When the Zr-Ti pair (ZrHf–TiHf) in monoclinic hafnium dioxide (charge +1, spin 1/2, about C1 symmetry, nucleus: O with 1 Ti at 1.88 Å and 2 Hf at 2.16 to 2.21 Å, 2.59 Å from the atom with the most spin) is calculated with r2SCAN on HSE06 geometries, the quadrupolar coupling constant χ of oxygen-17 is -1.97 MHz and the atomic spin population (Voronoi partitioning) is 0.110 electrons.

We ran r2SCAN on HSE06 geometries on interstitial Au in α-Al2O3 in R-3c (charge 0, spin 1/2, about C1 symmetry, nucleus: O with 3 Al at 1.82 to 1.95 Å and 1 Au at 2.23 Å, 2.23 Å from the atom with the most spin) (remark: this charge is never the stable one) and found that its quadrupolar coupling constant χ of oxygen-17 is 1.71 MHz and its atomic spin population (Voronoi partitioning) is 0.145 electrons.

When a Sc dopant on a Hf site (ScHf) in hafnium zirconate in No. 7 (polar orthorhombic phase, Hf and Zr in alternate (001) planes, charge 0, spin 1/2, about C1 symmetry, nucleus: O with 1 Hf at 2.02 Å, 1 Zr at 2.12 Å and 1 Sc at 2.16 Å, 2.69 Å from the atom with the most spin) is calculated with r2SCAN on HSE06 geometries (remark: a lower, rearranged state exists; the sign means little, as η is near 1), the quadrupolar coupling constant χ of oxygen-17 is -0.66 MHz.

When the N-Fe pair (NO–FeGa) in beta-gallia (charge +1, spin 5/2, on the Ga site with 6 O at a mean 2.00 Å and the O site with 3 Ga at a mean 1.87 Å, about Cs symmetry, nucleus: O with 3 Ga at 1.82 to 2.06 Å and 1 Fe at 2.13 Å, 2.13 Å from the atom with the most spin, mean of 2 alike) is calculated with r2SCAN on HSE06 geometries, the quadrupolar coupling constant χ of oxygen-17 is -2.80 MHz and the atomic spin population (Voronoi partitioning) is 0.077 electrons.

We ran r2SCAN on HSE06 geometries on the Mg-Hf pair (MgZr–HfZr) in monoclinic zirconium oxide in No. 14 (charge -1, spin 1/2, about C1 symmetry, nucleus: O with 1 Mg at 2.18 Å, 1 Zr at 2.20 Å and 1 Hf at 2.23 Å, with the most spin) (remark: this charge is never the stable one) and found that its quadrupolar coupling constant χ of oxygen-17 is -13.7 MHz and its atomic spin population (Voronoi partitioning) is 0.793 electrons.

When the Sn-S pair (SnSi–SO) in quartz (silicon dioxide) in No. 154 (charge -1, spin 1/2, about C1 symmetry, nucleus: O with 1 Si at 1.58 Å and 1 Sn at 1.98 Å, 1.98 Å from the atom with the most spin) is calculated with r2SCAN on HSE06 geometries, the quadrupolar coupling constant χ of oxygen-17 is -4.23 MHz and the atomic spin population (Voronoi partitioning) is 0.035 electrons.